the Pt host with Br solute at T = 500 K was studied in r²SCAN, where its GB segregation energy at the energetically preferred site equals -1.491 eV and its volume increase per atom of solute in solid solution equals 5.984 Å3.
Within r²SCAN, the Pt host with Sn solute at T = 700 K is found to have a GB segregation energy at the energetically preferred site of -0.490 eV and a volume increase per atom of solute in solid solution of 3.772 Å3.
Within r²SCAN, H in Co at 550 K is found to have a GB segregation energy at the energetically preferred site of -0.330 eV and a volume increase per atom of solute in solid solution of 2.351 Å3.